Computed values

Compound, Symmetry, Theory, Result
Y₂CuGa, Fm3̄m, HSE06, stiffness matrix element C44 46.88 GPa; Voigt-Reuss-Hill Poisson ratio ν_VRH 0.247; longitudinal sound velocity v_l (polycrystalline) 4.668 km/s; polycrystalline transverse sound velocity 2.705 km/s; θ_D from the mean sound velocity 317.5 K
RbMgSb, P4/nmm, PET-MAD-S 1.6 (machine-learned potential), stiffness matrix element C44 11.21 GPa; Voigt-Reuss-Hill Poisson ratio ν_VRH 0.227; longitudinal sound velocity v_l (polycrystalline) 3.337 km/s; polycrystalline transverse sound velocity 1.982 km/s; θ_D from the mean sound velocity 202.1 K
CdBi2HfO6, R3, SevenNet-0 (machine-learned potential), stiffness matrix element C44 25.37 GPa; Voigt-Reuss-Hill Poisson ratio ν_VRH 0.368; longitudinal sound velocity v_l (polycrystalline) 3.618 km/s; polycrystalline transverse sound velocity 1.654 km/s; θ_D from the mean sound velocity 224.5 K
In6P3As2Sb, P3m1, PET-MAD-S 1.6 (machine-learned potential), stiffness matrix element C44 21.93 GPa; Voigt-Reuss-Hill Poisson ratio ν_VRH 0.303; empirical-model Hv 3.952 GPa; longitudinal sound velocity v_l (polycrystalline) 4.218 km/s; polycrystalline transverse sound velocity 2.243 km/s; θ_D from the mean sound velocity 245.7 K